Simulation summary

| Crystal | Method | Remark | log10 of the forward rate constant in s⁻¹ at 200 °C | log10 of the forward rate constant in s⁻¹ at 300 °C | log10 of the forward rate constant in s⁻¹ at 400 °C | log10 of the backward rate constant in site⁻¹ s⁻¹ at 300 °C and unit coverages |
|---|---|---|---|---|---|---|
| reaction Zr(N(CH3)2)* → Zr* + N(CH3)2* on Al-terminated D023-ZrAl3(110) | harmonic transition-state theory on RPBE//rev-vdW-DF2 | the barrier may be too low, as DFT didn't follow the whole path; an earlier saddle may be higher | -1.2 | 1.1 | 2.7 | 5.1 |